Calculated properties

At the r2SCAN level, SrMg11Pt (space group C2/m) shows an average QTAIM charge of Sr of 1.26 e and an average QTAIM charge of Pt of -6.26 e.